Simulation summary

We ran r²SCAN+rVV10 on Li-Ti co-doped wurtzite GaN with 4.17% Li and 8.33% Ti on the cation sites (cell relaxed to zero stress, single Ga<sub>42</sub>Ti<sub>4</sub>Li<sub>2</sub>N<sub>48</sub> SQS, lowest-energy polarization inversion path found with no imposed uniformity, 48 f.u.) (remark: not checked against measurements) and found that its switching barrier is 93.2 meV per formula unit.

We ran r²SCAN ΔSCF on HSE06 geometries on a Si atom (bonded to 4 N at 1.69 to 1.94 Å; 2.7 Å from the defect's centre; 6.4 Å into the amorphous Si3N4 from the other interface) at an N vacancy (charge +1; 6.2 Å into the amorphous Si3N4 from the interface) in a stack of SiO<sub>2</sub> with an underlying Si<sub>3</sub>N<sub>4</sub> layer (remark: atoms' shifts narrowly missed their lab check; one small model of the interface; the frozen core made Si's shifts 12% too large in test molecules) and found that its core-level Si 2p binding-energy shift (relative to the mean line inside the amorphous Si3N4 without the defect) is 1.14 eV.

When Ta on Al's site in alpha-Al2O3 (space group R-3c) (charge +1, spin 1/2, about C1 symmetry, nucleus: Al with 6 O at 1.82 to 2.01 Å, 2.87 Å from the atom with the most spin) is calculated with r²SCAN on HSE06 geometries (remark: the isotropic part lacks core polarization), the isotropic ²⁷Al hyperfine coupling a is 15.6 MHz and the axial ²⁷Al hyperfine coupling b (A∥ = a + 2b) is 0.58 MHz.

When a C atom (bonded to 2 H, C and S) of intact adsorbed BuSH on fluorinated monoclinic HfO2(-111), with 18.3 F per nm² (coverage 0.76 per nm²) is calculated with r²SCAN on r²SCAN+rVV10 geometries (remark: the surface is metastable, as it has a lower form; a bond of the surface opens), the Bader charge of C (ground state) is -0.09 e, the Bader charge of C (with the core hole, counting its charge) is -1.07 e and the adsorbate's gain of Bader electrons with the core hole (which overstates the charge transfer) is 0.12.

When an O atom (of a hydroxyl; neighbours Ga at 1.85 Å (which has 4 O), In at 2.25 Å (4 O); H at 0.973 Å; 0.97 Å from the defect) at interstitial H (charge -1; as a hydroxyl; nearest metals Ga at 2.5 Å, Ga at 2.6 Å, In at 2.7 Å, In at 3.2 Å and Ga at 3.2 Å) in a-InGaO (In:Ga = 1:2) is calculated with r2SCAN (remark: such values missed their lab check; a learned potential made the glass; metals trap two of the electrons, and in HSE06 such forms are almost never as stable as charge +1), the quadrupole coupling C_Q of ¹⁷O is -6.43 MHz and the field-gradient asymmetry η is 0.82.

We ran HSE06 on a V_O–N complex (2 N in place of 2 O next to the vacancy) near the a-SiO<sub>2</sub>/a-InGaZnO<sub>4</sub> interface in model 2 (in the amorphous InGaZnO<sub>4</sub>, 6.6 Å away from interface 1) (remark: one site in one model; the glass itself may hold the carrier; involves a charge at which two N have bonded as N2 or its anion; the defect moves or rebonds away from this site; includes a wider rearrangement of the stack; an unsure charge correction; this method missed its lab check) and found that its transition level above valence band of amorphous InGaZnO4 (+6/+2) is 2.50 eV.

When a silicon–oxygen defect pair (Si<sub>As</sub>–O<sub>As</sub>) in zinc-blende GaAs (charge -1, spin 1/2, about C1 symmetry, nucleus: Ga with 4 As at 2.45 to 2.46 Å, 4.05 Å from the atom with the most spin, the higher in isotropic coupling's size of 2 such) is calculated with DD-PBE0 on HSE06 geometries (remark: this charge is never the stable one; the isotropic part lacks core polarization), the isotropic ⁶⁹Ga hyperfine coupling a is 144 MHz and the axial ⁶⁹Ga hyperfine coupling b (A∥ = a + 2b) is 5.46 MHz.

We ran DD-PBE0 on HSE06 geometries on a hydrogen–gallium defect pair (H<sub>i</sub>–Ga<sub>Sn</sub>) in rutile SnO<sub>2</sub> (space group P4<sub>2</sub>/mnm) (charge +1, spin 1/2, about C1 symmetry, nucleus: Sn with 6 O at 2.06 to 2.08 Å, 4.67 Å from the atom with the most spin) and found that its net spin on the atom (in its Voronoi cell) is -0.001 electrons.

When the reaction Co(NH3)* + 2 Cl* → CoCl2(NH3)(g) at the added Co atom (originally bonded to 4 Cl) on (10-14) CoCl<sub>2</sub> with one additional CoCl<sub>2</sub> unit (surface area of 1.49 nm² per cell) is calculated with ωB97M-V//r²SCAN+rVV10 (remark: not checked against measurements), the desorption energy of the etch product is 1.92 eV.

When the reaction Sn(C2H5)2* + 2 F* → Sn vacancy + SnF2(C2H5)2(g) at a top Sn atom (originally bonded to 6 F) on SnF<sub>4</sub> surface with (001) orientation (surface area of 1.65 nm² per cell) is calculated with HSE06-D3(BJ)//r²SCAN+rVV10 (remark: not checked against measurements; a state may be metastable), the desorption energy of the etch product is 3.25 eV.

When an O atom (bonded to 2 Ga and 1 Zn; 3.79 Å from the defect) at interstitial H (charge -1; as H on metal; nearest metals Ga at 1.6 Å, Ga at 1.6 Å, Ga at 2.9 Å, Ga at 3.0 Å and Ga at 3.3 Å) in a-GaZnO (Ga:Zn = 5:1) is calculated with r2SCAN (remark: such values missed their lab check; a learned potential made the glass; usually not the lowest form at this charge), the quadrupole coupling C_Q of ¹⁷O is 5.32 MHz and the field-gradient asymmetry η is 0.82.

We ran HSE06 on La on Hf's site next to a vacancy of O in HfZrO4 (space group Pc) (polar orthorhombic phase, Hf and Zr in alternate (001) planes, charge +2, spin 1/2, on the O site with 2 Hf and 1 Zr at a mean 2.11 Å, about C1 symmetry, nucleus: Hf with 7 O at 2.09 to 2.20 Å, 2.14 Å from the atom with the most spin) (remark: the defect's images may have set the spin's place; the isotropic part lacks core polarization) and found that its isotropic ¹⁷⁷Hf hyperfine coupling a is -17.4 MHz and its axial ¹⁷⁷Hf hyperfine coupling b (A∥ = a + 2b) is -0.61 MHz.